First-principles data

- InGaZnO4, recoiling O atom, layered, Ga/Zn-ordered structure, axes b < a < c, bonded to 3 In and 1 Zn, 182-atom cell at 0 K, kicked about 3° off [100], 60° from pointing at a bonded neighbour, on a line that passes 0.9 Å from the In atom 3.9 Å ahead: r²SCAN molecular dynamics maximum kinetic energy of any atom other than the PKA at a recoil energy of 11.9 eV 0.7 eV, maximum kinetic energy of any atom other than the PKA at a recoil energy of 13.1 eV 0.8 eV, maximum kinetic energy of any atom other than the PKA at a recoil energy of 14.3 eV 1.0 eV
- cubic boron nitride (F4̄3m), recoiling B atom, bonded to 4 N, 184-atom cell at 0 K, kicked about 3° off [110], 38° from pointing at a bonded neighbour, on a line that passes 0.1 Å from the B atom 2.5 Å ahead: r²SCAN molecular dynamics maximum kinetic energy of any atom other than the PKA at a recoil energy of 74 eV 23.6 eV, maximum kinetic energy of any atom other than the PKA at a recoil energy of 81 eV 27.0 eV, maximum kinetic energy of any atom other than the PKA at a recoil energy of 88.7 eV 31.6 eV
- tungsten disulfide, recoiling S atom, 2H polytype, bonded to 3 W, 150-atom cell at 0 K, at r2SCAN+rVV10's lattice, kicked about 3° off [000-1], 128° from pointing at a bonded neighbour, on a line that passes 0.2 Å from the W atom 4.7 Å ahead: r²SCAN molecular dynamics maximum kinetic energy of any atom other than the PKA at a recoil energy of 6.91 eV 1.0 eV, maximum kinetic energy of any atom other than the PKA at a recoil energy of 8.29 eV 1.3 eV, maximum kinetic energy of any atom other than the PKA at a recoil energy of 9.09 eV 0.6 eV, maximum kinetic energy of any atom other than the PKA at a recoil energy of 9.95 eV 0.8 eV